First-principles data

HSE06 ΔSCF on r2SCAN geometries gives the Zn–Mo complex (Zn(In)–Mo(In)) in bixbyite In2O3 [Ia-3, no. 206] (charge +2, on the In site with 6 O at 2.13 to 2.23 Å, atom: Mo with 6 O at 1.81 to 2.18 Å, part of the defect) (remark: such values missed their lab check, which had only other elements) a core-level Mo 3d binding-energy shift (relative to Mo on In's site at charge +3) of -0.51 eV.

HSE06 ΔSCF on HSE06+D3(BJ) geometries gives a Mo atom (bonded to 5 S at 2.36 to 2.37 Å; 2.4 Å from the defect's centre; 2.9 Å into the monolayer MoS2 from the other interface) at an S vacancy (charge +1; spin moment 1 μB; 1.5 Å into the monolayer MoS2 from the interface) in a stack of a-SiO2-coated MoS2 monolayer (remark: atoms' shifts narrowly missed their lab check; one small model of the interface; the mean of any spin-split line; includes a wider rearrangement of the stack; atoms move off their sites; includes a move of the unpaired electrons, which photoemission may not show) a core-level Mo 3d binding-energy shift (relative to the same atom without the defect) of 0.34 eV.